Calculated properties

amorphous InGaZnO₄, O atom (neighbours Ga at 1.86 Å (which has 4 O), Ga at 1.88 Å (4 O), In at 2.20 Å (5 O); 2.41 Å from the defect) at an O vacancy (charge +2; the missing O was bonded to 2 Ga and 1 Zn; nearest metals Ga at 1.6 Å, Zn at 1.9 Å, Zn at 2.5 Å, Ga at 2.8 Å and Zn at 3.1 Å), 1 eV broadening, energy scale calibrated to ZnO's measured peak
functional: r2SCAN with a full core hole
remark: not checked against measurements; a learned potential made the glass; includes a lasting rearrangement of the glass
peak absorption cross section at the oxygen K edge (1st peak out of 4): 0.99 Mb
oxygen K-edge photoabsorption cross section at peak 2 of 4: 1.02 Mb
O K-edge XAS peak height (absolute cross section, 3rd of 4 peaks): 0.43 Mb
photoabsorption cross-section σ at O K-edge peak 4 of 4: 0.41 Mb